DFT results

crystal, system, theory, "E_kin,⊥(SiH3) at t = 10.48 fs [eV]", "E_kin,⊥(SiH3) at t = 23.16 fs [eV]", "E_kin,⊥(SiH3) at t = 38.56 fs [eV]", "E_kin,⊥(SiH3) at t = 60.56 fs [eV]", "E_kin,⊥(SiH3) at t = 91.36 fs [eV]"
"HCl-treated Si(111) (starting termination of one H per top Si, uptake of 3.5 HCl per nm²)", "recoil ejection of SiH3 from the surface, single 3.985 eV recoil event, entire SiH3 fragment knocked perpendicularly away from the surface, initially held by 1 Si–Si bond with its Si atom 0.89 Å lower than the highest atom, lateral cell area 1.15 nm², 0 K", r2SCAN molecular dynamics, 3.30, 2.20, 1.28, 0.58, 0.26